Nb₃Ta₅N₁₂ in Pm by r2SCAN -> mean Ta–neighbor distance (7 nearest neighbors) 2.162 Å, mean Nb–neighbor distance (7 nearest neighbors) 2.201 Å